Simulation summary

When FeCo6Rh in Amm2 is calculated with r2SCAN with spin–orbit coupling, the magnetic anisotropy constant is 0.030 MJ/m³ and the magnetic anisotropy energy is 0.0025 meV per magnetic atom. We ran r2SCAN on pyrochlore Eu2Ir2O7 and found that its field gradient Vzz (Ir) is -16.3 ×10²¹ V/m², its field gradient's asymmetry (Ir) is 0.00, its quadrupole coupling size (Ir) is 321 MHz and its highest NQR line (Ir) is 161 MHz. We ran GW (G0W0@HSE06) on tetragonal Cu2BeSnTe4 in #82 and found that its theoretical band gap is 1.01 eV. When Sc2TiCu in P4/mmm is calculated with r2SCAN with spin–orbit coupling, the magnetic anisotropy constant is 0.010 MJ/m³ and the magnetic anisotropy energy is 0.0050 meV per magnetic atom. We ran r2SCAN on the 193Ir Mössbauer spectrum of orthorhombic Mg8IrSn2 in #71 and found that its quadrupole splitting (Ir) is -2.26 mm/s, its field gradient Vzz (Ir) is -14.5 ×10²¹ V/m² and its field gradient's asymmetry (Ir) is 0.23. We ran r2SCAN on cubic CoFeCr4S8 in #216 and found that its site moments (Co) is -2.30 μB, its site moments (Fe) is -3.25 μB and its site moments (Cr) is 2.69 μB. When Si_Al in trigonal ordered AgIn0.5Al0.5O2 in #164 (in equilibrium with the phases into which the crystal would decompose) is calculated with r2SCAN with HSE06 band edges (remark: further charges may be stable), the formation energy with Fermi level at valence band top (charge +1) is 0.53 eV. We ran r2SCAN on orthorhombic Zr3NiIr2Zn2In in #38 and found that its quadrupole coupling size (Ir) is 636 MHz and its highest NQR line (Ir) is 320 MHz. When triclinic In2F3 in #2 is calculated with r2SCAN shifted to the HSE06 gap, the refractive index at 589 nm is 1.77. We ran r2SCAN on Zr2RuPdSb2 in I-42d and found that its hole polaron mass is 0.70 m_e. When cubic TiMnFeSb in #216 is calculated with r2SCAN (remark: elastically unstable), the elastic constant (C11) is 53.7 GPa and the elastic constant (C44) is 58.1 GPa. We ran r2SCAN on orthorhombic Zr2PtGa3 in #69 and found that its field gradient Vzz (Pt) is 15.1 ×10²¹ V/m² and its field gradient's asymmetry (Pt) is 0.22. We ran r2SCAN on tetragonal ScTiIr2 in #123 and found that its field gradient Vzz (Ir) is 8.03 ×10²¹ V/m², its field gradient's asymmetry (Ir) is 0.00, its quadrupole coupling size (Ir) is 158 MHz and its highest NQR line (Ir) is 79.2 MHz. We ran r2SCAN on tetragonal Ti2VPt in #123 (remark: With all its spins parallel, the crystal lies 43 meV per spin above this order in r2SCAN, which is far more than in the model. So its spins don't follow the model, and none of these values can be relied on) and found that its Curie Weiss temperature is 18 K. We ran r2SCAN on OsSbTe in P21/c and found that its field gradient Vzz (Os) is -13.5 ×10²¹ V/m², its field gradient's asymmetry (Os) is 0.47, its quadrupole coupling size (Os) is 281 MHz and its highest NQR line (Os) is 146 MHz. When holes in monoclinic Mg2V2O7 in #15 is calculated with r2SCAN with spin–orbit coupling (remark: The holes are so heavy that they may hop rather than move in bands, which the calculation assumes), the highest power factor over relaxation time (600 K) is 11 ×10¹⁰ W/(m K² s) and the highest power factor over relaxation time (900 K) is 12 ×10¹⁰ W/(m K² s).